Calculated properties

| Compound | Symmetry | Functional | Mean density of states in a window of roughly ±0.2 eV centred on E_F [states/eV per atom] |
|---|---|---|---|
| orthorhombic Mo3Pt4Co | Cmm2 | vdW-DF | 0.988 |